Computed values

[r2SCAN+rVV10] initially bare a-HfO₂ with 7.5 HF adsorbed per nm², 1.20 nm² supercell (remark: a rebuilt layer, which a real surface needn't reach; one patch of a glass that a learned potential made): vacuum-referenced VBM of the slab's upper half = -7.44 eV, LUMO level of the upper half of the slab relative to vacuum = -2.97 eV
[r2SCAN+rVV10] (101̄0) face of beta-Si₃N₄, initially unpassivated, after 3.0 N per square nanometer are each substituted with 3 Cl, 1.32 nm² supercell (remark: a rebuilt layer, which a real surface needn't reach; this coverage is unstable against its neighbours, or a lower structure was missed): vacuum-referenced VBM of the slab's upper half = -6.97 eV, LUMO level of the upper half of the slab relative to vacuum = -2.51 eV
[HSE06//r2SCAN+rVV10] initially bare α-quartz SiO2(0001), closed by siloxane bridges, after adsorbing 4.9 HBr per nm², 1.44 nm² cell (remark: a rebuilt layer, which a real surface needn't reach): vacuum-referenced VBM of the slab's upper half = -8.34 eV, LUMO level of the upper half of the slab relative to vacuum = -1.32 eV
[HSE06//r2SCAN+rVV10] AlN(10-10), with one NH2 on each top Al and one H on each top N, after adsorbing 4.3 HCl per nm², 0.93 nm² cell: vacuum-referenced VBM of the slab's upper half = -8.20 eV, LUMO level of the upper half of the slab relative to vacuum = -3.37 eV
[r2SCAN+rVV10] a rearranged form of fluorinated β-Ga2O3(010), with terminal F and bridging F, after replacing 0.7 O per nm² by 2 F each, 1.37 nm² cell: vacuum-referenced VBM of the slab's upper half = -9.45 eV, LUMO level of the upper half of the slab relative to vacuum = -6.07 eV